First-principles data

tetragonal AlIn4AgSe8 (space group P-42m, #111), neutral O interstitial (O_i), 28-site supercell, all Δμ = 0 relative to the elemental phases by r2SCAN -> formation enthalpy -1.12 eV
triclinic Ga7NP2As4 (space group P1, #1), neutral Ga monovacancy (VGa) (site 5 of 7), 28-site supercell, all Δμ = 0 relative to the elemental phases by MACE-MPA-0 (machine-learned potential) -> formation enthalpy 2.83 eV
tetragonal Ga4Pd3IrLa2 (space group P-4m2, #115), neutral Pd interstitial (Pd_i), 30-site supercell, all Δμ = 0 relative to the elemental phases by r²SCAN+SOC (remark: doubtful: it includes the strain energy of another functional's geometry) -> formation enthalpy 0.59 eV
trigonal IrZrAs (space group P31m, #157), neutral As antisite on the Ir site (AsIr), 27-site supercell, all Δμ = 0 relative to the elemental phases by r2SCAN -> formation enthalpy 1.75 eV
monoclinic SnZr5Sb2 (space group C2/c, #15), neutral Zr monovacancy (VZr) (site 1 of 3), 32-site supercell, all Δμ = 0 relative to the elemental phases by HSE06 (remark: doubtful: it includes the strain energy of another functional's geometry) -> formation enthalpy 1.85 eV
orthorhombic AlFeLi2O4 (space group Pmn21, #31), neutral O monovacancy (VO) (site 1 of 3), 32-site supercell, all Δμ = 0 relative to the elemental phases by WC (remark: doubtful: it includes the strain energy of another functional's geometry) -> formation enthalpy 4.78 eV
trigonal Hg2Cd4SeTe5 (space group P3m1, #156), neutral Te monovacancy (VTe) (site 1 of 5), 36-site supercell, all Δμ = 0 relative to the elemental phases by optB88-vdW (remark: doubtful: it includes the strain energy of another functional's geometry) -> formation enthalpy 0.85 eV
trigonal BiMgRbCl6 (space group P312, #149), neutral H interstitial (H_i), 27-site supercell, all Δμ = 0 relative to the elemental phases by PET-OMat-S (machine-learned potential) -> formation enthalpy 1.73 eV
LiAg2NbSe4 (space group P-42m), neutral Se-on-Nb antisite, 32-atom cell, from the pure elements by HSE06 (remark: doubtful: it includes the strain energy of another functional's geometry) -> formation enthalpy 6.25 eV
monoclinic SnPb4S4Se (space group C2/m, #12), neutral Pb monovacancy (VPb) (next to 6 S), 30-site supercell, all Δμ = 0 relative to the elemental phases by SCAN+rVV10 (remark: doubtful: it includes the strain energy of another functional's geometry) -> formation enthalpy 1.83 eV
monoclinic Zn2Cd2S3Se (space group P2, #3), neutral Zn monovacancy (VZn) (next to 4 S), 32-site supercell, all Δμ = 0 relative to the elemental phases by PBEsol (remark: doubtful) -> formation enthalpy 3.78 eV
hexagonal MoW3C4 (space group P-6m2, #187), neutral Mo monovacancy (VMo), 32-site supercell, all Δμ = 0 relative to the elemental phases by optPBE-vdW -> formation enthalpy 5.78 eV
tetragonal In4PAs2Sb (space group P-4m2, #115), neutral P monovacancy (VP), 32-site supercell, all Δμ = 0 relative to the elemental phases by PET-OMat-S (machine-learned potential) -> formation enthalpy 2.03 eV
rhombohedral Zr2Hf2CN3 (space group R-3m, #166), neutral Hf monovacancy (VHf), 32-site supercell, all Δμ = 0 relative to the elemental phases by revTPSS (remark: doubtful: it includes the strain energy of another functional's geometry) -> formation enthalpy 3.18 eV
rhombohedral Cd2Li2PSb (space group R3m, #160), neutral Li antisite on the Cd site (LiCd) (next to 6 Li, 3 P and 1 Sb), 24-site supercell, all Δμ = 0 relative to the elemental phases by PBEsol+D3 (remark: doubtful: it includes the strain energy of another functional's geometry) -> formation enthalpy -0.55 eV
trigonal VTa3Hf2C6 (space group P3m1, #156), neutral Ta monovacancy (v_Ta) (site 2 of 3), 48-site supercell, all Δμ = 0 relative to the elemental phases by LDA (remark: doubtful: it includes the strain energy of another functional's geometry) -> formation enthalpy 6.13 eV